Computed values

[r²SCAN] zinc-blende GaP (space group F-43m): ε_∞ (r2SCAN) = 9.36; vs measured: electronic permittivity 8.998 (single crystal, 300 K, infrared optical measurement)